* La$_{3}$YAl$_{4}$O$_{12}$ in Im$\bar{3}$m: PBEsol volume 10.6 Å³ per atom